Simulation summary

| compound | space group | system | functional | PL FWHM (300 K, hole capture, initial charge 0) [eV] |
|---|---|---|---|---|
| ZnTe | F-43m | Sb on Zn's site | HSE06 | 0.36 |